CdMg5Te6 in C2, #5 by r2SCAN meta-GGA → computed energy band gap 0.83 eV
cubic LaAlO3 in Pm-3m, -2% biaxial strain in the (111) plane by GW (G0W0 from PBE) → computed energy band gap 4.85 eV [expt.: unstrained LaAlO3 (perovskite, R-3c): band gap = 5.6 eV]